Compound & Method & Area percentage of the strongest Raman peak \\
\hline
C-type Dy$_2$O$_3$ & r2SCAN meta-GGA & 67 \\